amorphous multicomponent oxide with In, Ga and Zn cations in a mole ratio of 1:2:1, Ga atom (bonded to 4 O; 3.26 Å from the defect) at an O vacancy (charge 0; the missing O was bonded to 1 In, 1 Ga and 1 Zn; nearest metals Ga at 1.6 Å, Zn at 1.8 Å, In at 2.5 Å, Zn at 3.2 Å and Ga at 3.3 Å) by HSE06 on r2SCAN geometries (remark: such values missed their lab check; a learned potential made the glass) -> ⁷¹Ga quadrupolar coupling constant C_Q -9.0 MHz
amorphous multicomponent oxide with In, Ga and Zn cations in a mole ratio of 2:1:2, In atom (bonded to 6 O; 3.72 Å from the defect) at interstitial H (charge +1; as a hydroxyl; nearest metals Zn at 2.5 Å, In at 2.7 Å, Zn at 2.7 Å, In at 2.8 Å and In at 3.5 Å) by HSE06 on r2SCAN geometries (remark: such values missed their lab check, which had only other elements; a learned potential made the glass; includes a lasting rearrangement of the glass; the sign means little, as η is near 1) -> indium-115 quadrupolar coupling C_Q -82 MHz
a-Ru36Al24O40, structure obtained by quenching the liquid by PBEsol (remark: its elements have begun to separate, so it may depend on the cell's size; a learned potential made the glass) -> Al–Al distance of closest approach 2.58 Å, d_min(Al–Ru) 2.50 Å, d_min(Al–O) 1.68 Å, Ru–Ru distance of closest approach 2.26 Å, d_min(Ru–O) 1.89 Å, O–O distance of closest approach 2.35 Å
overall deposition reaction Rh(CH2CHCH2)(CO)2(g) + 3 NH3(g) → Rh(s) + 3 HCN(g) + 2 CO(g) + 11/2 H2(g) by rev-vdW-DF2 (remark: this method missed its lab check, putting depositions too far uphill) -> electronic energy of reaction 7.46 eV, reaction Gibbs energy at 200 °C with all gaseous species at partial pressures of 1 bar 2.13 eV, reaction Gibbs energy at 300 °C with all gaseous species at partial pressures of 1 bar 1.29 eV, reaction Gibbs energy at 400 °C with all gaseous species at partial pressures of 1 bar 0.44 eV
monoclinic ZrO2, fluorine interstitial defect adjacent to a chlorine atom occupying an oxygen lattice site (F_i–Cl_O), charge -1, spin 1/2, on the O site with 3 Zr at a mean 2.09 Å, about C1 symmetry, nucleus: Cl with 4 Zr at 2.48 to 2.85 Å, 5 O at 2.54 to 2.82 Å and 1 F at 2.55 Å, part of the defect, 2.48 Å from the atom with the most spin by PBEsol on HSE06 geometries -> site spin magnetisation (Voronoi-cell integration) 0.014 electrons
rutile SnO2 in P42/mnm, vacancy on the oxygen sublattice (V_O), total magnetic moment 0 μB for q = +2 and 1 μB for q = +1 by r2SCAN (remark: from an extrapolated curve; such barriers missed their lab check, and real ones can be far lower) -> E_b,n (classical, CC diagram, q = +2 before capture) 0.04 eV, Marcus barrier for electron capture in charge state +2 0.05 eV, Marcus hole-capture barrier, q = +1 0.14 eV
amorphous SiO2 layer between (0001)-oriented ruthenium electrodes with an additional 1.1 oxygen atoms per square nanometre, O atom (bonded to 1 Si at 1.62 Å and 1 Ru at 1.98 Å with an angle of 117°; 3.2 Å from the defect's centre; 1.9 Å into the amorphous SiO2 from the electrode's outer plane) at Si on Ru's site (in the electrode's outer plane) in a stack by LAK ΔSCF on r2SCAN geometries (remark: atoms' shifts narrowly missed their lab check; one small model of the interface; the shift's zero is unsure by a few tenths of an eV) -> O 1s binding energy shift with respect to the average in defect-free amorphous SiO2 at 3–5.5 Å from the metal -2.95 eV
gaseous SbCl3(thf), name: trichloro(tetrahydrofuran)antimony by G0W0@ωB97X-D3(BJ)//ωB97X-D3(BJ) (remark: not checked against measurements) -> binding energy of occupied level 20, counted from the highest, with levels of like energy grouped 20.5 eV, binding energy of occupied level 21, counted from the highest, with levels of like energy grouped 24.3 eV, binding energy of occupied level 22, counted from the highest, with levels of like energy grouped 24.4 eV, binding energy of occupied level 23, counted from the highest, with levels of like energy grouped 25.2 eV, binding energy of occupied level 24, counted from the highest, with levels of like energy grouped 25.5 eV, binding energy of occupied level 25, counted from the highest, with levels of like energy grouped 32.4 eV
m-HfO2, copper interstitial defect adjacent to an yttrium atom occupying a hafnium lattice site (Cu_i–Y_Hf), net charge +2 e by r2SCAN -> net Bader charge of one oxygen atom located 3.1 Å from the center of the defect, for the lower-valued of 2 kinds of site there -1.36 e, mean net Bader charge of 2 oxygen atoms located 3.1 Å from the center of the defect (algebraically higher of 2 site types there) -1.17 e, QTAIM charge of a single Hf atom 3.2 Å away from the defect centre 2.61 e, QTAIM charge of a single O atom 3.4 Å away from the defect centre -1.36 e, QTAIM charge of a single O atom 3.6 Å away from the defect centre -1.36 e, QTAIM charge of a single O atom 4.1 Å away from the defect centre -1.34 e
amorphous Ga2O3, O atom (of a hydroxyl; neighbours Ga at 1.83 Å (which has 4 O), Ga at 1.94 Å (4 O); H at 1.006 Å; 1.01 Å from the defect) at interstitial H (charge +1; as a hydroxyl; nearest metals Ga at 2.3 Å, Ga at 2.4 Å, Ga at 2.4 Å, Ga at 2.5 Å and Ga at 2.9 Å) by r2SCAN with half a core hole (remark: such values missed their lab check; a learned potential made the glass) -> change in oxygen K-edge X-ray absorption onset energy from that of the same atom without the defect 2.20 eV, centre-of-gravity shift of the O K-edge absorption spectrum with respect to the same atom in the defect-free cell 1.67 eV
Mo3Al in Pm-3n, Cr3Si-type structure, in shear on (001) along [010], other stresses relaxed by r2SCAN -> true shear stress at a shear strain of 1.4% 1.57 GPa, true shear stress at a shear strain of 3.5% 3.90 GPa, true shear stress at a shear strain of 7% 7.70 GPa, true shear stress at a shear strain of 10.5% 11.3 GPa, true shear stress at a shear strain of 14% 14.7 GPa, true shear stress at a shear strain of 17.5% 17.6 GPa
α-cristobalite SiO2(101) with 4.9 single silanols per nm², C atom (in C8H17CoN2; bonded to 3 H and C; C-C 1.52 Å; one of 4 alike) of the adsorbed product of the step O-H* + Co(iPr-amd)2 → O-Co(iPr-amd)* + HiPr-amd (iPr-amd = N,N'-diisopropylacetamidinato), coverage 0.61 per nm² by PBEsol ΔSCF on r2SCAN+rVV10 geometries (remark: not checked against measurements; the product may have lower forms) -> C 1s chemical shift referenced to the carbon atom bonded to 4 H in the free CH4 molecule -0.74 eV